Calculated properties

Sc₄GeC₂Bi (P-6m2, hexagonal), neutral point defect V_{Ge}, simulation box of 32 atoms by SOGGA => electronic DOS in a window of about ±0.4 eV centered on the Fermi energy 0.377 states/eV per atom
Hf3NbS8 (P-3m1), Br substituting for S (site 3 of 4), 1 in 24 by r2SCAN meta-GGA => electronic DOS in a window of about ±0.4 eV centered on the Fermi energy 0.310 states/eV per atom
Rh₃CuAl₄ (Pmmm, orthorhombic), neutral point defect V_{Al} (next to 8 Rh), simulation box of 32 atoms by HISS => electronic DOS in a window of about ±0.4 eV centered on the Fermi energy 0.285 states/eV per atom
Ni₃Cu₄ (I4/mmm, tetragonal), neutral point defect Ni_{Cu} (site 1 of 2), simulation box of 35 atoms by r²SCAN+rVV10 => electronic DOS in a window of about ±0.4 eV centered on the Fermi energy 0.813 states/eV per atom, spin polarisation of the electronic states near the Fermi level -41.35 %, highest spin magnetic moment among all atomic sites 0.710 μ_B
RhCo₃Ni₂Al₆ (Fmmm, orthorhombic), point defect Pd_{Ni}, substituted fraction x = 1/4 by DFT (PBEsol) => electronic DOS in a window of about ±0.4 eV centered on the Fermi energy 0.534 states/eV per atom, highest spin magnetic moment among all atomic sites 0.408 μ_B
RhAu₂Zn₅ (Fmmm, orthorhombic) by DFT-LDA => electronic DOS in a window of about ±0.4 eV centered on the Fermi energy 0.279 states/eV per atom
Zn7Al (C2/m), neutral H interstitial, 32-atom cell by HSEsol (remark: doubtful) => electronic DOS in a window of about ±0.4 eV centered on the Fermi energy 0.273 states/eV per atom
Sr₂ZrAlO₆ (Fm-3m, cubic), neutral point defect V_{Sr}, simulation box of 30 atoms by r2SCAN meta-GGA => electronic DOS in a window of about ±0.4 eV centered on the Fermi energy 0.633 states/eV per atom
TaPd₂ (Immm, orthorhombic) by r²SCAN+rVV10 => electronic DOS in a window of about ±0.4 eV centered on the Fermi energy 0.552 states/eV per atom
IrRh₂Pt (P4/mmm, tetragonal), point defect Mn_{Rh}, substituted fraction x = 1/16 by r²SCAN-L => electronic DOS in a window of about ±0.4 eV centered on the Fermi energy 1.216 states/eV per atom, spin polarisation of the electronic states near the Fermi level 1.24 %, highest spin magnetic moment among all atomic sites 3.469 μ_B
TaRu3IrCo3 (P-4m2), neutral Co vacancy (next to 4 Co, 4 Ir and 4 Ru), 32-atom cell by vdW-DF3-opt2 => electronic DOS in a window of about ±0.4 eV centered on the Fermi energy 1.179 states/eV per atom
YScCSe (P6₃mc, hexagonal), neutral point defect Yᵢ, simulation box of 32 atoms by DFT-LDA => electronic DOS in a window of about ±0.4 eV centered on the Fermi energy 0.272 states/eV per atom
Ru₃Ir (P6₃/mmc, hexagonal), point defect Ni_{Ru}, substituted fraction x = 1/18 by DFT-LDA => electronic DOS in a window of about ±0.4 eV centered on the Fermi energy 0.898 states/eV per atom
NbW₂MoS₈ (P1, triclinic), point defect Cr_{W} (site 1 of 2), substituted fraction x = 1/6 by r²SCAN+rVV10 => electronic DOS in a window of about ±0.4 eV centered on the Fermi energy 0.291 states/eV per atom
V (Im-3m) by WC => electronic DOS in a window of about ±0.4 eV centered on the Fermi energy 1.648 states/eV per atom
SrCa₂YPt (P4/mmm, tetragonal), neutral point defect Ca_{Y}, simulation box of 30 atoms by HISS => electronic DOS in a window of about ±0.4 eV centered on the Fermi energy 0.645 states/eV per atom